{"formula": "MnCo₃", "sg": "R3̄m", "xc": "SevenNet-0 (machine-learned potential)", "volume [Å3/atom]": 10.3}
{"formula": "MgSO", "sg": "R3m", "case": "+1.6% biaxial strain in the (0001) plane", "xc": "r2SCAN+rVV10", "volume [Å3/atom]": 14.7}
{"formula": "marcasite-type CoSb₂", "xc": "LDA", "volume [Å3/atom]": 19.2}
{"formula": "Ti3Si3N8", "sg": "P-6", "xc": "MACE-MPA-0 (machine-learned potential)", "volume [Å3/atom]": 12.1}
{"formula": "ordered GaSe₀.₅S₀.₅", "sg": "P6̄m2", "xc": "PBE+D3(BJ)", "volume [Å3/atom]": 23.2}
{"formula": "Pb2FeI6", "sg": "Fm-3m", "xc": "PET-MAD-S 1.6 (machine-learned potential)", "volume [Å3/atom]": 34.0}
{"formula": "HfSnGe2O8", "sg": "I-4", "case": "+0.8% uniaxial strain along [001]", "xc": "PBEsol", "volume [Å3/atom]": 10.4}
{"formula": "ordered InTe₀.₅Se₀.₂₅S₀.₂₅", "sg": "Pm", "xc": "MACE-MPA-0 (machine-learned potential)", "volume [Å3/atom]": 31.3}